Computed values

When monoclinic Ni-Ag-In compound Ni4Ag3In3 (P2/m) is calculated with MACE-MPA-0 (machine-learned potential), the formation energy per atom is 0.04 eV/atom.
We ran r2SCAN on CuAsSe (Pbcn) and found that its formation energy per atom is -0.17 eV/atom.
When trigonal barium calcium oxide Ba2CaO3 (P-3m1) is calculated with OFR2, the formation energy per atom is -2.70 eV/atom.
We ran PBEsol on trigonal ZrNbCAs (P3m1) and found that its formation energy per atom is -0.93 eV/atom.
When rhombohedral TaTe2 (tantalum(IV) telluride) (R-3m) is calculated with LDA (remark: doubtful: it includes the strain energy of another functional's geometry), the formation energy per atom is -0.27 eV/atom.
When tetragonal V-Zr-In-Al compound VZrInAl (P4mm) is calculated with PBEsol, the formation energy per atom is -0.16 eV/atom.
We ran PBEsol on monoclinic barium tin telluride Ba2SnTe3 (C2/c) and found that its formation energy per atom is -1.22 eV/atom.
We ran r2SCAN on monoclinic Ag-Sn compound Ag2Sn5 (C2/m) and found that its formation energy per atom is 0.19 eV/atom.
We ran MACE-MPA-0 (machine-learned potential) on orthorhombic Ag2HgGeTe4 (Pmn21) and found that its formation energy per atom is -0.14 eV/atom.
When orthorhombic Cr-Pt-Ag-Au compound Cr2Pt2AgAu3 (Fmmm) is calculated with PBEsol, the formation energy per atom is 0.05 eV/atom.
When monoclinic cobalt ruthenium arsenide CoRuAs2 (P21/m) is calculated with r2SCAN, the formation energy per atom is -0.28 eV/atom.
We ran PBEsol on LaPt2Ga2 (P4/nmm) and found that its formation energy per atom is -0.98 eV/atom.
We ran vdW-DF-cx on orthorhombic gold silver indium antimonide Au3AgIn3Sb2 (C222) (remark: doubtful: it includes the strain energy of another functional's geometry) and found that its formation energy per atom is 0.00 eV/atom.
When monoclinic Pd-Ag-Cu compound PdAgCu3 (C2/c) is calculated with PBEsol, the formation energy per atom is -0.02 eV/atom.
We ran LDA on orthorhombic ScSeCl (Pmmn) (remark: doubtful: it includes the strain energy of another functional's geometry) and found that its formation energy per atom is -2.00 eV/atom.
When HfAu5 (Cmmm) is calculated with r2SCAN, the formation energy per atom is -0.27 eV/atom.
We ran PBEsol on Ni2Cu3 (P-3m1) and found that its formation energy per atom is 0.30 eV/atom.
When orthorhombic Mg-Sc-Pd-Pt compound Mg2Sc2Pd3Pt9 (Fmm2) is calculated with PET-OMAD-S (machine-learned potential), the formation energy per atom is -0.79 eV/atom.
When tetragonal titanium palladium nickel boride Ti2Pd4Ni2B (I4/mmm) is calculated with BEEF-vdW, the formation energy per atom is -0.31 eV/atom.
We ran HSE06 on triclinic Zr-Pt-Ni-Pd compound Zr4Pt2NiPd (P1) (P1-ordered, unlike-pair fraction 56%) (remark: doubtful: it includes the strain energy of another functional's geometry) and found that its formation energy per atom is -0.94 eV/atom.
We ran revTPSS on hexagonal Ta-Ag compound TaAg5 (P-62m) (remark: doubtful: it includes the strain energy of another functional's geometry) and found that its formation energy per atom is 0.26 eV/atom.
When tetragonal Mo-Ni-Zn compound MoNi2Zn (P4/mmm) is calculated with PET-OMat-S (machine-learned potential), the formation energy per atom is -0.15 eV/atom.
When cubic barium iridium scandium oxide Ba2IrScO6 (Fm-3m) is calculated with PBEsol, the formation energy per atom is -2.48 eV/atom.
We ran r2SCAN on tetragonal Ti-Pb compound Ti3Pb (I4/mmm) and found that its formation energy per atom is -0.11 eV/atom.